{"formula": "orthorhombic Ga₂ZnPt₃Zr₃", "sg": "Amm2", "xc": "DFT-r2SCAN", "remark": "doubtful: the cell and its end members may not have kept one structure", "energy of mixing from ZrPtGa and ZrPtZn in the P-62m structure [meV/atom]": -6.404}